{"compound": "4H-silicon carbide", "space_group": "P6_3mc, #186", "system": "C–S complex (C_Si–S_C), 4H polytype, charge +1, spin 1/2, on the hexagonal site of C and the quasi-cubic site of Si, about Cs symmetry, nucleus: C with 1 C at 1.56 Å and 3 Si at 1.89 to 1.96 Å, 1.56 Å from the atom with the most spin, mean of 2 alike", "method": "HSE06 hybrid DFT", "A_iso(¹³C) [MHz]": -16.3, "¹³C anisotropic hyperfine parameter b (A∥ = a + 2b) [MHz]": 1.56, "spin-up minus spin-down electron count in the atom's Voronoi cell [electrons]": 0.013, "PAW-sphere s spin population of the atom [electrons]": -0.003, "p-orbital spin population in the atom's PAW sphere [electrons]": -0.009}
{"compound": "cubic carbon (C)", "space_group": "Fd-3m, #227", "system": "substitutional vanadium dopant, charge 0, spin 1/2, about D2d symmetry, nucleus: C with 4 C at 1.51 to 1.56 Å, 2.56 Å from the atom with the most spin, mean of 4 alike", "method": "DD-PBE0 on HSE06 geometries", "A_iso(¹³C) [MHz]": 0.54, "¹³C anisotropic hyperfine parameter b (A∥ = a + 2b) [MHz]": 0.98, "spin-up minus spin-down electron count in the atom's Voronoi cell [electrons]": 0.002}